DFT results

bare TiN(100) surface, surface Ti atom (bonded to 5 N, and to N of the adsorbate; 0.2 Å above the adsorbate-free surface's top heavy atom) beside the adsorbed product of the step SiMe3(NMe2) → SiMe3* + NMe2*, θ = 0.86 nm⁻² / RPBE ΔSCF on r2SCAN+rVV10 geometries (remark: its lab check passed, but had no case like this; its calibration, in a metal, may not carry over; the product may have lower forms) / binding energy of the Ti 2p3/2 photoemission line (zero at the Fermi level, calibrated using one measured line): 455.14 eV